DFT results

1. transfer of CH3CH from adsorbed Ru(CH3CH) to the Ru(10-11) surface, leaving a Ru adatom: harmonic transition-state theory on RPBE//rev-vdW-DF2 (remark: an earlier saddle may be higher) log₁₀ of the forward rate constant kf (s⁻¹) at 200 °C 8.5, log₁₀ of the forward rate constant kf (s⁻¹) at 300 °C 9.3, log₁₀ of the forward rate constant kf (s⁻¹) at 400 °C 9.8, log10 of the reverse rate constant in s⁻¹ at 300 °C, per site at unit coverages 6.6
2. splitting of surface-bound SiH into adsorbed hydrogen and silicon atoms on Mo(321): harmonic transition-state theory on r2SCAN+rVV10//rev-vdW-DF2 (remark: the same calculation in rev-vdW-DF2 missed its lab check on barriers) log₁₀ of the forward rate constant kf (s⁻¹) at 200 °C 12.7, log₁₀ of the forward rate constant kf (s⁻¹) at 300 °C 12.8, log₁₀ of the forward rate constant kf (s⁻¹) at 400 °C 12.8, log10 of the reverse rate constant in s⁻¹ at 300 °C, per site at unit coverages 6.4
3. breakdown of CF3CO* into CF3* and CO* on an Rh(111) surface carrying a preadsorbed O layer of 6.0 atoms per nm², lateral cell area: 1.01 nm²: harmonic transition-state theory on optB88-vdW//rev-vdW-DF2 (remark: the same calculation in rev-vdW-DF2 missed its lab check on clean surfaces' barriers; the layer rearranges into a higher form than its reference, and a lower one may exist) log₁₀ of the forward rate constant kf (s⁻¹) at 200 °C -2.5, log₁₀ of the forward rate constant kf (s⁻¹) at 300 °C 0.5, log₁₀ of the forward rate constant kf (s⁻¹) at 400 °C 2.6, log10 of the reverse rate constant in s⁻¹ at 300 °C, per site at unit coverages -9.4
4. the reaction CH2CHCH(CH2)O* → CH2CHCHCH2* + O* on Ir(111): harmonic transition-state theory on RPBE//rev-vdW-DF2 log₁₀ of the forward rate constant kf (s⁻¹) at 200 °C 1.8, log₁₀ of the forward rate constant kf (s⁻¹) at 300 °C 3.8, log₁₀ of the forward rate constant kf (s⁻¹) at 400 °C 5.2, log10 of the reverse rate constant in s⁻¹ at 300 °C, per site at unit coverages -0.1